Computed values

Q: What does CHGNet 0.3.0 (machine-learned potential) give for hafnium silicate (HfSiO4) (F-43m) (-1% biaxial strain in the (111) plane)?
A: The E(ε) − E(0) is 1.328 meV atom⁻¹ and the average in-plane stress (tensile positive) is -0.942 GPa.

Task: estimate the Stillinger-Weber (force field) result for a 2D sheet of SeTeW (+2.4% biaxial strain in its plane).
Answer: E(ε) − E(0) 14.82 meV atom⁻¹ and average in-plane stress σ_2D (+ tensile, − compressive) 2.766 N/m

Task: estimate the optB88-vdW result for Si7Sn (P-43m) (+1% biaxial strain in the (001) plane).
Answer: E(ε) − E(0) 2.011 meV atom⁻¹ and average in-plane stress (tensile positive) 1.433 GPa

Task: estimate the DFT-PBE result for InGaSb2 (P3m1) (-2% biaxial strain in the (0001) plane).
Answer: E(ε) − E(0) 7.767 meV atom⁻¹ and average in-plane stress (tensile positive) -1.904 GPa

Q: What does non-SCC DFTB (tight binding) give for quartz (silica) (P3121) (-2% biaxial strain in the (0001) plane)?
A: The E(ε) − E(0) is 2.463 meV atom⁻¹ and the average in-plane stress (tensile positive) is -1.671 GPa.

Q: What does DFT-PBEsol give for CGe2SnZr2 (I-4m2) (-1.5% biaxial strain in the (001) plane) (remark: doubtful)?
A: The E(ε) − E(0) is 2.221 meV atom⁻¹.

Q: What does PET-OMAD-S (machine-learned potential) give for MoN2W (P3m1) (+1.5% shear strain between [1-100] and [11-20])?
A: The E(ε) − E(0) is 1.069 meV atom⁻¹ and the σ_shear is 2.345 GPa.

Q: What does PET-OMat-S (machine-learned potential) give for vanadium aluminum carbide MAX phase (+3% uniaxial strain along [0001])?
A: The E(ε) − E(0) is 8.674 meV atom⁻¹ and the axial stress under uniaxial loading (tensile positive) is 7.940 GPa.